Computed values

## CoMnTi2 [Fm-3m], no spin
r2SCAN meta-GGA results
volumetric mass density: 6.78 g/cc
cohesive energy (E_coh): 4.59 eV per atom
density of states at the Fermi energy: 0.36 per eV per atom

## Bi4FeNa4As [I4/mmm]
DFT (PBE) results
volumetric mass density: 6.51 g/cc
energy above the convex hull of competing phases: 29 meV atom⁻¹
cohesive energy (E_coh): 2.50 eV per atom
density of states at the Fermi energy: 0.48 per eV per atom

## Mn3N2 [R-3c]
r2SCAN meta-GGA results
volumetric mass density: 5.96 g/cc
energy above the convex hull of competing phases: 115 meV atom⁻¹
cohesive energy (E_coh): 4.32 eV per atom
density of states at the Fermi energy: 0.27 per eV per atom

## Fe6Mn2Nb4Y [P6/mmm]
r2SCAN meta-GGA results
volumetric mass density: 7.72 g/cc
cohesive energy (E_coh): 4.93 eV per atom
density of states at the Fermi energy: 0.71 per eV per atom

## KSbAs2O8 [C2/m]
r2SCAN meta-GGA results
volumetric mass density: 4.00 g/cc
energy above the convex hull of competing phases: -9 meV atom⁻¹
cohesive energy (E_coh): 4.13 eV per atom

## Cs2NaMoCl6 [R3]
r2SCAN+U+rVV10 results
volumetric mass density: 3.44 g/cc
energy above the convex hull of competing phases: 42 meV atom⁻¹

## MgTm4S7 [Cm]
r2SCAN meta-GGA results
volumetric mass density: 6.03 g/cc
energy above the convex hull of competing phases: 31 meV atom⁻¹

## (H3O)Cl·H2O [Cm], no spin
optB86b-vdW results
volumetric mass density: 1.56 g/cc
experiment: HCl(H2O)2 (solid, P21/c): density = 1.46 g/cm³

## HgTl2Se4 [Cmc21]
r2SCAN meta-GGA results
volumetric mass density: 7.21 g/cc
energy above the convex hull of competing phases: 36 meV atom⁻¹
cohesive energy (E_coh): 2.36 eV per atom

## Be3P2 [I41/acd]
r2SCAN meta-GGA results
volumetric mass density: 2.24 g/cc
energy above the convex hull of competing phases: -92 meV atom⁻¹
cohesive energy (E_coh): 3.97 eV per atom
experiment: density = 2.23 g/cm³ (tetragonal)

## Li4CoCl6F [F-43m]
r2SCAN meta-GGA results
volumetric mass density: 2.17 g/cc
energy above the convex hull of competing phases: 71 meV atom⁻¹
cohesive energy (E_coh): 3.43 eV per atom

## CdCa2As2 [Cmc21]
r2SCAN meta-GGA results
volumetric mass density: 4.46 g/cc
energy above the convex hull of competing phases: -54 meV atom⁻¹
cohesive energy (E_coh): 3.32 eV per atom

## WSi2 [Cmcm]
DFT (PBE) results
volumetric mass density: 8.82 g/cc
energy above the convex hull of competing phases: 410 meV atom⁻¹
cohesive energy (E_coh): 5.77 eV per atom
density of states at the Fermi energy: 0.36 per eV per atom
experiment: WSi2 (MoSi2 type (C11b), I4/mmm): density = 9.75 g/cm³ (X-ray density)

## MoTa2B2 [P4/mbm]
r2SCAN meta-GGA results
volumetric mass density: 13.14 g/cc
energy above the convex hull of competing phases: -56 meV atom⁻¹
cohesive energy (E_coh): 7.55 eV per atom
density of states at the Fermi energy: 0.21 per eV per atom

## MnScSb2 [P-3m1]
r2SCAN meta-GGA results
volumetric mass density: 6.00 g/cc
energy above the convex hull of competing phases: 49 meV atom⁻¹
cohesive energy (E_coh): 3.72 eV per atom
density of states at the Fermi energy: 0.47 per eV per atom

## MoN [Cmce]
r2SCAN meta-GGA results
volumetric mass density: 9.06 g/cc
cohesive energy (E_coh): 5.73 eV per atom
density of states at the Fermi energy: 0.31 per eV per atom
experiment: MoN (hexagonal): density = 9.18 g/cm³ (theoretical (full) density)